We ran r²SCAN on trigonal MgMn2Sb2 (P-3m1, no. 164) and found that its electron density-of-states effective mass is 1.25 m₀, its lightest principal electron mass is 0.57 m₀, its m*_e along the heaviest axis is 0.68 m₀, its vertical energy gap from the conduction band edge to the next band up is 0.61 eV, its hole density-of-states effective mass is 2.59 m₀ and its lowest hole effective mass in any crystal direction is 0.39 m₀.